Simulation summary

r2SCAN meta-GGA run on rhombohedral yttrium oxyfluoride, Ta diffusing interstitially, q = +2, unpaired electrons: 1 (remark: In r2SCAN the search met a form with two or more host atoms on other elements' sites, 2.2 eV under the path's top) finished: migration barrier (within the (0 0 1) plane) = 4.11 eV, upper bound on the migration barrier (in all three dimensions) = 4.68 eV
HSE06 hybrid DFT run on Rb2ThF6 in P-62m, Y on Th's site (remark: further charges may be stable) finished: transition level above valence band (0/-1) = 1.61 eV, transition level below conduction band (0/-1) = 7.11 eV